Formula; Case; Theory; Remark; Barrier height from the separately adsorbed reactants [eV]
reaction Ru(cymene)* + O* → Ru(cyclo[C(C(CH3)2)CHCHC(CH3)CHCH])* + OH* on Ru(0001); cymene: p-cymene; RPBE//rev-vdW-DF2; the barrier may be too low, as DFT didn't follow the whole path; 1.42
reaction TiF4* + SiI3* → TiF3* + SiFI3* on Si-terminated C49-TiSi2(021) (axes a < c < b); -; rev-vdW-DF2; "this method missed its lab check; the surface itself rearranges; an adsorbate has partly split; further bonds break past the saddle"; 0.40